First-principles data

Rb$_{2}$NiF$_{4}$ (I4/mmm), neutral missing Rb atom (VRb), relative to the pure elements, supercell of 28 atoms | DFT-PBEsol | E$_{form}$: 3.93 eV
Y4Ir4Ga (C2/m), neutral Ir interstitial, 27-atom cell, from the pure elements | TM (remark: doubtful: it includes the strain energy of another functional's geometry) | E$_{form}$: 1.18 eV
BeZnSn$_{2}$As$_{4}$ (I$\bar{4}$2m), neutral missing Sn atom (VSn), relative to the pure elements, supercell of 32 atoms | DFT (r2SCAN) | E$_{form}$: 3.94 eV
Sc8C3O (R-3m), neutral O vacancy, 48-atom cell, from the pure elements | SOGGA (remark: doubtful: it includes the strain energy of another functional's geometry) | E$_{form}$: 6.64 eV
Ga$_{3}$AlAs$_{4}$ (P2$_{1}$), neutral Ga-on-As antisite (GaAs) (site 4 of 4), relative to the pure elements, supercell of 64 atoms | r2SCAN-L (remark: doubtful: it includes the strain energy of another functional's geometry) | E$_{form}$: 1.44 eV
Zr$_{3}$Ti$_{3}$Ge$_{2}$P (P$\bar{6}$2m), neutral interstitial B atom (B$_{\mathrm{i}}$), relative to the pure elements, supercell of 27 atoms | SOGGA11 (remark: doubtful: it includes the strain energy of another functional's geometry) | E$_{form}$: 1.21 eV
MgLaPt$_{4}$Al$_{2}$ (R$\bar{3}$m), neutral Pt interstitial (Pt$_{\mathrm{i}}$), relative to the pure elements, supercell of 32 atoms | DFT (r2SCAN) | E$_{form}$: 0.45 eV
anti-K2NiF4-type Ca$_{4}$Bi$_{2}$O, neutral missing Ca atom (VCa) (14-fold site), relative to the pure elements, supercell of 35 atoms | r2SCAN+D3(BJ)-ATM | E$_{form}$: 3.69 eV